DFT results

1. tetraphosphorus trisulfide (Pnma): DD-r²SCANH calculated band gap 3.9 eV
2. Ag₂MgGeS₄ (I4̄): r²SCAN+rVV10 calculated band gap 1.7 eV